Calculated properties

Q: What does HSE06 hybrid DFT give for a pair made of a P atom occupying a Si lattice site and a H interstitial defect in 4H-SiC (4H polytype, charge +1, spin 1/2, on the hexagonal site of Si, about C3v symmetry, nucleus: C with 1 P at 1.77 Å and 3 Si at 1.92 to 1.93 Å, 1.77 Å from the atom with the most spin, mean of 3 alike) (remark: this charge is never the stable one)?
A: The isotropic ¹³C hyperfine coupling a is 14.5 MHz, the axial ¹³C hyperfine coupling b (A∥ = a + 2b) is 4.96 MHz, the net spin on the atom (in its Voronoi cell) is 0.044 electrons, the net s spin on the atom (in its PAW sphere) is 0.002 electrons and the net p spin on the atom (in its PAW sphere) is 0.015 electrons.

Task: estimate the r2SCAN on HSE06 geometries result for a substitutional F impurity in C (Fd-3m, No. 227) (charge +2, spin 1/2, about C3v symmetry, nucleus: C with 1 F at 1.46 Å and 3 C at 1.51 Å, 2.93 Å from the atom with the most spin) (remark: in a test radical the isotropic part was over 25% off the all-electron value).
Answer: isotropic ¹³C hyperfine coupling a 15.3 MHz and axial ¹³C hyperfine coupling b (A∥ = a + 2b) 6.23 MHz